{"formula": "amorphous InGaZnO4 with 6.9 OH per nm²", "case": "band of the Si-O stretch of O bonded to Ga and Si (mixed with the Ga-O stretch of O bonded to Ga and Si; 2 modes per cell) at the reacting site after the step O-H* + O-SiMe2(NMe2)* → (O)2SiMe2* + HNMe2 (earlier: SiMe2(NMe2)2 binds at O-H and loses NMe2 as HNMe2), 1.2 nm² cell", "xc": "r2SCAN+rVV10", "remark": "such values missed their lab check in r2SCAN+rVV10; one small patch, and a learned potential made the glass; the product may have lower forms", "harmonic wave number of the lowest-energy mode in the band [cm^-1]": 946, "harmonic frequency ω of the band's highest-frequency mode [cm^-1]": 963, "ω_harm for an E-field along the surface normal [cm^-1]": 949, "harmonic wavenumber for an electric field parallel to the surface [cm^-1]": 956}
{"formula": "α-cristobalite SiO2(101) with 4.9 single silanols per nm²", "case": "band of the bend of OH bonded to Si (mixed with the Si-O stretch of OH bonded to Si; 3 modes per cell) at the reacting site after the step Al-O-H* + HfCl4 → Al-O-HfCl3* + HCl (earlier: AlMe3 monomer binds at O-H and loses Me as CH4, then H2O replaces the grafted group's Me with OH, releasing CH4 (twice)), 1.6 nm² cell", "xc": "r2SCAN+rVV10", "remark": "such values missed their lab check in r2SCAN+rVV10; the product may have lower forms", "harmonic wave number of the lowest-energy mode in the band [cm^-1]": 863, "harmonic frequency ω of the band's highest-frequency mode [cm^-1]": 885, "ω_harm for an E-field along the surface normal [cm^-1]": 882, "harmonic wavenumber for an electric field parallel to the surface [cm^-1]": 876}
{"formula": "bare Rh(111) surface", "case": "band of the bend of OH bonded to three Rh (mixed with the antisymmetric Rh-O stretch of OH bonded to three Rh; 2 modes per cell) at the reacting site after the step H2O → OH* + H* (H2O dissociates at a bond to H), 1.0 nm² cell", "xc": "r2SCAN+rVV10", "remark": "such values missed their lab check in r2SCAN+rVV10; the product may have lower forms", "harmonic wave number of the lowest-energy mode in the band [cm^-1]": 492, "harmonic frequency ω of the band's highest-frequency mode [cm^-1]": 501}
{"formula": "bare Ir(111) surface", "case": "band of the symmetric C-H stretch of CH3 bonded to N (5 modes per cell) at the reacting site after the step Ti(NMe2)4 → Ti(NMe2)3* + NMe2*, 1.0 nm² cell", "xc": "r2SCAN+rVV10", "remark": "such values missed their lab check in r2SCAN+rVV10; the product may have lower forms", "harmonic wave number of the lowest-energy mode in the band [cm^-1]": 2905, "harmonic frequency ω of the band's highest-frequency mode [cm^-1]": 2937}
{"formula": "Si(100)-(2×1), with one NH2 and one H on each dimer, and every NH2 on the same side of the row", "case": "band of the symmetric C-H stretch of CH3 bonded to N (3 modes per cell) at the reacting site after the step N-H* + Hf(NEtMe)4 → N-Hf(NEtMe)3* + HNEtMe, 1.2 nm² cell", "xc": "r2SCAN+rVV10", "remark": "the product may have lower forms", "harmonic wave number of the lowest-energy mode in the band [cm^-1]": 2922, "harmonic frequency ω of the band's highest-frequency mode [cm^-1]": 2932, "ω_harm for an E-field along the surface normal [cm^-1]": 2924, "harmonic wavenumber for an electric field parallel to the surface [cm^-1]": 2929}
{"formula": "hydroxylated MgO(111), with 13.1 bridging OH per nm²", "case": "band of the rock of CH3 bonded to N (mixed with the antisymmetric N-C stretch of CH3 bonded to N; the 3rd highest in wavenumber of 3 such; 6 modes per cell) at the reacting site after the step O-H* + Hf(NMe2)4 → O-Hf(NMe2)3* + HNMe2, 0.9 nm² cell", "xc": "r2SCAN+rVV10", "remark": "such values missed their lab check in r2SCAN+rVV10; the product may have lower forms", "harmonic wave number of the lowest-energy mode in the band [cm^-1]": 1071, "harmonic frequency ω of the band's highest-frequency mode [cm^-1]": 1107}
{"formula": "Si0.5Ge0.5(100), dimers OH-terminated on Si and H-terminated on Ge, alternating sides along the row", "case": "band of the bend of GeH bonded to Ge and two Si (2 modes per cell) at the reacting site before the step O-H* + SiMe3(NMe2) → O-SiMe3* + HNMe2, 1.2 nm² cell", "xc": "r2SCAN+rVV10", "remark": "one random arrangement of the alloy", "harmonic wave number of the lowest-energy mode in the band [cm^-1]": 546, "harmonic frequency ω of the band's highest-frequency mode [cm^-1]": 568}
{"formula": "bare Ru(0001)", "case": "band of the umbrella of CH3 bonded to N (mixed with the antisymmetric deformation of CH3 bonded to Si; 2 modes per cell) at the reacting site after the step SiMe3* → SiMe2* + Me* (earlier: SiMe3(NMe2) dissociates at its bond to NMe2), 1.0 nm² cell", "xc": "r2SCAN+rVV10", "remark": "such values missed their lab check in r2SCAN+rVV10; the product may have lower forms", "harmonic wave number of the lowest-energy mode in the band [cm^-1]": 1424, "harmonic frequency ω of the band's highest-frequency mode [cm^-1]": 1446}
{"formula": "bare Cu(100) surface", "case": "band of the rock of CH3 bonded to Si (the higher in wavenumber of 2 such; 3 modes per cell) at the reacting site after the step SiMe3(NMe2) → SiMe3* + NMe2*, 1.0 nm² cell", "xc": "r2SCAN+rVV10", "remark": "such values missed their lab check in r2SCAN+rVV10; the product may have lower forms", "harmonic wave number of the lowest-energy mode in the band [cm^-1]": 825, "harmonic frequency ω of the band's highest-frequency mode [cm^-1]": 842}
{"formula": "β-Si3N4(0001) covered with NH2 (6.0 nm⁻²) and NH (6.0 nm⁻²)", "case": "band of the bend of NH bonded to two Si (the higher in wavenumber of 2 such; 3 modes per cell) at the reacting site before the step N-H* + HfI4 → N-HfI3* + HI, 1.5 nm² cell", "xc": "r2SCAN+rVV10", "remark": "such values missed their lab check in r2SCAN+rVV10", "harmonic wave number of the lowest-energy mode in the band [cm^-1]": 1212, "harmonic frequency ω of the band's highest-frequency mode [cm^-1]": 1232, "ω_harm for an E-field along the surface normal [cm^-1]": 1231, "harmonic wavenumber for an electric field parallel to the surface [cm^-1]": 1218}
{"formula": "GaAs(110), with one OH on each top Ga and one H on each top As", "case": "band of the bend of OH bonded to Ga (4 modes per cell) at the reacting site before the step O-H* + SiMe3(NMe2) → O-SiMe3* + HNMe2, 1.4 nm² cell", "xc": "r2SCAN+rVV10", "harmonic wave number of the lowest-energy mode in the band [cm^-1]": 839, "harmonic frequency ω of the band's highest-frequency mode [cm^-1]": 854}
{"formula": "(NH2 + H)/GaN(10-10) at full coverage (one NH2 atop each surface Ga, one H atop each surface N)", "case": "band of the symmetric N-H stretch of weakly hydrogen-bonded NH2 bonded to Ga (2 modes per cell) at the reacting site before the step N-H* + SiMe3(NMe2) → N-SiMe3* + HNMe2, 1.0 nm² cell", "xc": "r2SCAN+rVV10", "harmonic wave number of the lowest-energy mode in the band [cm^-1]": 3394, "harmonic frequency ω of the band's highest-frequency mode [cm^-1]": 3402}